According to DFT (LDA), PdTl2F6 in P-3m1 has a ΔEf of -1.82 eV per atom.